DFT results

Task: estimate the HSE06-D3(BJ)//r²SCAN+rVV10 result for the reaction Al(acac)3* → Al vacancy + Al(acac)3(g) at a top Al atom (originally bonded to 5 F) on α-AlF3(11-20) (in-plane supercell area: 1.39 nm2) (remark: not checked against measurements; a state may be metastable).
Answer: energy change on desorption of the etch product 4.09 eV

Task: estimate the ωB97M-V//r²SCAN+rVV10 result for the reaction CoBr2* → Co vacancy + CoBr2(g) at a top Co atom (originally bonded to 5 Cl) on CoCl2 surface with (10-14) orientation (in-plane supercell area: 1.49 nm2) (remark: not checked against measurements).
Answer: energy change on desorption of the etch product 3.07 eV

Q: What does rev-vdW-DF2//r²SCAN+rVV10 give for the reaction AlCl* + 2 F* → Al vacancy + AlF2Cl(g) at a top Al atom (originally bonded to 3 O and 3 F) on surface-fluorinated α-Al2O3(0001), 15.3 F nm⁻² (in-plane supercell area: 1.37 nm2) (remark: not checked against measurements)?
A: The energy change on desorption of the etch product is 3.14 eV.

Q: What does RPBE//r²SCAN+rVV10 give for the reaction GaI* + 2 F* → Ga vacancy + GaF2I(g) at a top Ga atom (originally bonded to 3 F and 2 O) on fluorinated β-Ga2O3(010) with 11.6×10¹⁴ F/cm² (in-plane supercell area: 1.37 nm2) (remark: not checked against measurements; the surface is metastable, as it has a lower form)?
A: The energy change on desorption of the etch product is 2.06 eV.

Q: What does HSE06-D3(BJ)//r²SCAN+rVV10 give for the reaction Zr(CH3)3* + F* → Zr vacancy + ZrF(CH3)3(g) at a top Zr atom (originally bonded to 6 F) on (100) crystal plane of beta-phase ZrF4, as a surface (in-plane supercell area: 1.54 nm2) (remark: not checked against measurements)?
A: The energy change on desorption of the etch product is 2.46 eV.

Q: What does ωB97M-V//r²SCAN+rVV10 give for the reaction Ni(acac)* + Cl* → NiCl(acac)(g) at the added Ni atom (originally bonded to 4 Cl) on (10-14) NiCl2 with one additional NiCl2 unit (in-plane supercell area: 1.44 nm2) (remark: not checked against measurements)?
A: The energy change on desorption of the etch product is 1.96 eV.

Q: What does HSE06-D3(BJ)//r²SCAN+rVV10 give for the reaction YCl* + 2 F* → Y vacancy + YF2Cl(g) at a top Y atom (originally bonded to 8 F) on YF3 surface with (010) orientation (in-plane supercell area: 1.66 nm2) (remark: not checked against measurements)?
A: The energy change on desorption of the etch product is 5.91 eV.

Task: estimate the RPBE//r²SCAN+rVV10 result for the reaction CaCl* + F* → Ca vacancy + CaFCl(g) at a top Ca atom (originally bonded to 7 F) on CaF2(111) (1.52 nm² cell) (remark: not checked against measurements).
Answer: energy change on desorption of the etch product 4.54 eV

Task: estimate the RPBE//r²SCAN+rVV10 result for the reaction Al(HCOO)* + 2 F* → Al vacancy + AlF2(HCOO)(g) at a top Al atom (originally bonded to 4 F and 2 O) on amorphous AlOF (in a rebuilt form of the surface, 1.39 nm² cell) (remark: not checked against measurements; one site of one small amorphous model).
Answer: energy change on desorption of the etch product 3.24 eV

Q: What does r²SCAN+rVV10 give for the reaction Ni(OCH3)2* + 2 H* (on O) → Ni vacancy holding 2 H + Ni(OCH3)2(g) at a top Ni atom (originally bonded to 5 O) on pristine NiO(100) surface (in-plane supercell area: 1.38 nm2) (remark: not checked against measurements; another spin state is close in energy)?
A: The energy change on desorption of the etch product is 3.11 eV.

Q: What does r²SCAN+rVV10 give for the reaction Pb(OCH3)* + F* → Pb vacancy + PbF(OCH3)(g) at a top Pb atom (originally bonded to 7 F) on (111) crystal plane of beta-phase PbF2, as a surface (in-plane supercell area: 1.35 nm2) (remark: not checked against measurements; the vacancy's form may be peculiar to r2SCAN+rVV10)?
A: The energy change on desorption of the etch product is 2.76 eV.

Q: What does ωB97M-V//r²SCAN+rVV10 give for the reaction HfI3* + F* → Hf vacancy + HfFI3(g) at a top Hf atom (originally bonded to 6 F) on non-crystalline HfF4 (in-plane supercell area: 1.39 nm2) (remark: not checked against measurements; a state may be metastable; one site of one small amorphous model)?
A: The energy change on desorption of the etch product is 2.74 eV.

Q: What does r²SCAN+rVV10 give for the reaction Hf(PMe3)* + 4 F* → Hf vacancy + HfF4(PMe3)(g) at a top Hf atom (originally bonded to 5 F and 1 O) on amorphous HfO2 with 6.7 F per nm² (1.19 nm² cell) (remark: not checked against measurements; a state may be metastable; one patch of a glass that a learned potential made; the surface is metastable, as it has a lower form)?
A: The energy change on desorption of the etch product is 4.70 eV.

Q: What does ωB97M-V//r²SCAN+rVV10 give for the reaction La(acac)* + 2 F* → La vacancy + LaF2(acac)(g) at a top La atom (originally bonded to 9 F) on LaF3 surface with (0001) orientation (in-plane supercell area: 1.33 nm2) (remark: not checked against measurements)?
A: The energy change on desorption of the etch product is 6.09 eV.

Q: What does ωB97M-V//r²SCAN+rVV10 give for the reaction Ga(NMe2)2* + F* → Ga vacancy + GaF(NMe2)2(g) at a top Ga atom (originally bonded to 5 F) on GaF3(01-12) at its fivefold site (in-plane supercell area: 2.01 nm2) (remark: not checked against measurements; a state may be metastable)?
A: The energy change on desorption of the etch product is 4.56 eV.

Q: What does rev-vdW-DF2//r²SCAN+rVV10 give for the reaction YCl3(NH3)* + 3 H* (on O) → Y vacancy holding 3 H + YCl3(NH3)(g) at a top Y atom (originally bonded to 5 O) on bare bixbyite Y2O3(111) (1.94 nm² cell) (remark: not checked against measurements; a state may be metastable)?
A: The energy change on desorption of the etch product is 5.09 eV.